Calculated properties

crystal & symmetry & case & method & remark & result \\
\hline
the aqueous equilibrium [Zn(H2O)6]²⁺ + NO3⁻ ⇌ [Zn(NO3)(H2O)5]⁺ + H2O & - & ligand, in any protonation state: nitrate & ωB97M-V/SMD//B3LYP-D4 with no outer waters & this method missed its lab check; the method's mean absolute error on like measurements is 8.1 log units & log10 of the binding constant at 25 °C 0.3; standard Gibbs energy of reaction at 25 °C -1.9 kJ/mol \\
an isolated pair of neutral Fe and Ni atoms & - & lowest electronic state found, head-on collision, by centre-of-mass energy & scalar-relativistic r2SCAN & not checked against measurements & distance of closest approach (at 1 eV) 1.583 Å; distance of closest approach (at 3 eV) 1.500 Å; distance of closest approach (at 10 eV) 1.341 Å; distance of closest approach (at 30 eV) 1.149 Å; distance of closest approach (at 100 eV) 0.920 Å; distance of closest approach (at 300 eV) 0.715 Å \\
gas-phase reaction CrO2Cl2 + HF → CrO2FCl + HCl & - & - & transition-state theory on r2SCAN-D4//PBE0-D3(BJ) & not checked against measurements; the barrier from the reactants' complex may be much higher & log10 of the rate per molecule in s⁻¹ under 100 Pa of the co-reactant (200 °C) -3.5; log10 of the rate per molecule in s⁻¹ under 100 Pa of the co-reactant (300 °C) -2.4; log10 of the rate per molecule in s⁻¹ under 100 Pa of the co-reactant (400 °C) -1.6 \\
a-Ga$_{2}$O$_{3}$ & - & Ga atom (neighbours O at 1.90, 1.92, 1.93, 2.05 and 2.12 Å; nearest metal Ga at 2.90 Å; 3.71 Å from the defect) at an O vacancy (charge +1; the missing O was bonded to 3 Ga; nearest metals Ga at 1.7 Å, Ga at 2.0 Å, Ga at 2.3 Å, Ga at 3.3 Å and Ga at 3.3 Å) & LAK on r2SCAN geometries & a learned potential made the glass; this form is never the stable one in HSE06 & net s spin on the atom (in its PAW sphere) 0.004 electrons; net p spin on the atom (in its PAW sphere) 0.002 electrons; net d spin on the atom (in its PAW sphere) 0.000 electrons \\
tetragonal P42/nmc phase of Hf$_{0.5}$Zr$_{0.5}$O$_{2}$ with Al (3.12% of cation sites) and Y (3.12% of cation sites), charge-balanced by vacancies on 1.56% of the O sublattice & - & cell and ions relaxed to zero stress, single Hf$_{15}$Zr$_{15}$AlYO$_{63}$ SQS cell & PBEsol & the same calculation in r2SCAN+rVV10 missed its lab check; the tetragonal cell is distorted, and is tetragonal only on average & mean static permittivity (at fixed strain) 40.5; lowest principal static permittivity (at fixed strain) 20.7; middle principal static permittivity (at fixed strain) 42.0; highest principal static permittivity (at fixed strain) 58.8 \\
near-interface N dangling-bond defect (N bonded to two Si) with additional F in Si$_{4}$O$_{5}$N$_{2}$/Si(001) & - & 4.5 Å into the a-Si$_{4}$O$_{5}$N$_{2}$ from interface 2 & r2SCAN & one site in one model; shallow levels aren't counted; a lower structure may be missing & stable charge across the gap of Si 0.00 e \\
aqueous-phase scission of the Si-C linkage by OH⁻ in the SiF$_{3}$-CH$_{3}$ cluster representing an organosilicate low-κ dielectric & - & associative pathway, 3 additional explicit waters, etchant concentration 1 mol/L & r2SCAN-D4/SMD//B3LYP-D4 & this method missed its lab check & Gibbs energy barrier at 25 °C (largest rise from the reactants or any minimum reached first) 125.2 kJ/mol; log10 of the Eyring rate per bond in s⁻¹ (25 °C, 1 mol/L of etchant) -9.1 \\
reaction ZrCp2* → Zr(Cp)* + (Cp)* on Si-terminated ZrSi2(021) (axes c < a < b) & - & - & RPBE//rev-vdW-DF2 & DFT didn't follow the whole path & activation barrier from the adsorbed reactant 1.11 eV \\
IGZO & #10 & Al$_{Ga}$-v$_{O}$ complex, ordered cation arrangement, O site bonded to 1 Ga and 3 In at 2.15 Å on average, net magnetization 0 μB (q = +2), 1 μB (q = +1) & HSE06 & one charge is never the lowest (negative U); the pair isn't bound at some charges; from an extrapolated curve; such barriers missed their lab check, and real ones can be far lower & classical capture barrier from the configuration-coordinate curves (electron capture at charge +2) 0.12 eV; Marcus capture barrier (electron capture at charge +2) 0.14 eV; Marcus capture barrier (hole capture at charge +1) 1.26 eV \\
dititanium nitride & #136 & V_N–F complex, F coordinated by 6 Ti & r2SCAN+rVV10 on rescaled r2SCAN geometries & not checked against measurements & binding energy of interstitial F to the vacancy (positive if they attract, without zero-point energy) 0.74 eV; binding energy of interstitial F to the vacancy (positive if they attract, with zero-point energy from r2SCAN) 0.73 eV \\
the reaction CHCHCHCH* → CHCHCHC* + H* on Si-terminated tetragonal MoSi2(112) & - & - & harmonic transition-state theory on RPBE//rev-vdW-DF2 & - & log10 of the forward rate constant in s⁻¹ (200 °C) 6.0; log10 of the forward rate constant in s⁻¹ (300 °C) 7.3; log10 of the forward rate constant in s⁻¹ (400 °C) 8.2; log10 of the backward rate constant in s⁻¹ (300 °C, per site at unit coverages) 4.1 \\
gas-phase reaction MoO2I2 + SiH4 → MoO2HI + SiH3I & - & - & ωB97M-V//PBE0-D3(BJ) & not checked against measurements & reaction enthalpy at 298 K 54.4 kJ/mol; Gibbs energy of reaction at 298 K and 1 bar 47 kJ/mol; Gibbs energy of reaction at 500 K and 1 bar 40 kJ/mol; Gibbs energy of reaction at 700 K and 1 bar 34 kJ/mol \\